Computed values

When Rh2TiGe (space group Fm-3m) is calculated with HSE, the E_f is -0.88 eV atom⁻¹. We ran DFT-LDA on CrPTe3 (space group C2/m) (remark: doubtful: it includes the strain energy of another functional's geometry) and found that its E_f is 0.05 eV atom⁻¹. We ran GGA-PBEsol on ZrTiFe2Ir2Ga2 (space group I222) and found that its E_f is -0.54 eV atom⁻¹. When Ti5Al2C2N (space group R-3m) is calculated with r2SCAN+rVV10 (remark: doubtful: it includes the strain energy of another functional's geometry), the E_f is -1.09 eV atom⁻¹. When Sc3RuCoGa4 (space group P-6) is calculated with SevenNet-l3i5 (machine-learned potential), the E_f is -0.62 eV atom⁻¹. When CsFe2As2 (space group I4/mmm) is calculated with optB88-vdW (remark: doubtful: it includes the strain energy of another functional's geometry), the E_f is -0.33 eV atom⁻¹. We ran r2SCAN+D3(BJ)-ATM on C10H10Cl4N2Zn (space group P21/c) and found that its E_f is -0.36 eV atom⁻¹. We ran r²SCAN on CaPb2O5 (space group P-1) and found that its E_f is -1.59 eV atom⁻¹.